Computed values

Task: estimate the r2SCAN meta-GGA result for gadolinium pyrosilicate (P21/c).
Answer: elastic shear modulus 54 GPa and E 139 GPa

Task: estimate the r²SCAN+rVV10 result for In5Al4P9 (I-4m2).
Answer: elastic shear modulus 40 GPa and E 103 GPa

Q: What does r²SCAN+rVV10 give for K5InSe4 (P21/m)?
A: The elastic shear modulus is 7 GPa and the E is 19 GPa.

Task: estimate the r2SCAN meta-GGA result for Zn4NiS5 (C2).
Answer: elastic shear modulus 30 GPa and E 79 GPa

Task: estimate the r2SCAN meta-GGA result for silver niobate (R-3).
Answer: elastic shear modulus 19 GPa and E 54 GPa

Task: estimate the r2SCAN meta-GGA result for Sc2Ir2GeSi (Pmc21).
Answer: elastic shear modulus 87 GPa and E 224 GPa

Q: What does r2SCAN meta-GGA give for ZnGa3 (Pm-3m)?
A: The elastic shear modulus is 8 GPa and the E is 24 GPa.

Q: What does r2SCAN meta-GGA give for LaScSe3 (Pnma)?
A: The elastic shear modulus is 32 GPa and the E is 82 GPa.